DFT results

At the r2SCAN+rVV10 level, orthorhombic Rb2AgNbTe4 (space group Fddd, orthorhombic) shows an electric field gradient Vzz at Rb of 0.96 ×10²¹ V/m², an EFG asymmetry parameter η at the Rb site of 0.47, an absolute value of eQV_zz/h at the rubidium nucleus of 3.08 MHz, a highest NQR transition frequency for Rb of 1.60 MHz, an electric field gradient Vzz at Ag of -4.01 ×10²¹ V/m² and an EFG asymmetry parameter η at the Ag site of 0.20.

According to r²SCAN, orthorhombic BaCaCuGeSi2 (space group Fmmm, orthorhombic) has an electric field gradient Vzz at Ba of 5.25 ×10²¹ V/m², an EFG asymmetry parameter η at the Ba site of 0.43, an absolute value of eQV_zz/h at the barium nucleus of 29.9 MHz, a highest NQR transition frequency for Ba of 15.4 MHz, an electric field gradient Vzz at Ca of 0.58 ×10²¹ V/m² and an EFG asymmetry parameter η at the Ca site of 0.33.